compound  case  theory  height between the outermost atoms [Å]  mean distance from the doped site to its 6 nearest neighbours [Å]  change in area per atom [%]
InAlSTe₂  I dopant on a Te site (6-fold site) in a sheet, I doping level: 7.14%  GGA-PBE  6.815  3.163  0.568